Formula & Symmetry & Case & Functional & Result \\
\hline
SrPt4Ge12 & Im-3, No. 204 & Si_Ge, 1 in 24 & r²SCAN & lattice constant a 8.671 Å; mean distance from the doped site to its 4 nearest neighbours 2.455 Å; change in volume per atom -0.422 % \\
ordered Sr0.75Ca0.25O & Pm-3m, No. 221 & P_O (next to 2 Ca and 4 Sr), 1 in 16 & r²SCAN & lattice constant a 5.167 Å; mean distance from the doped site to its 6 nearest neighbours 2.786 Å; change in volume per atom 5.126 % \\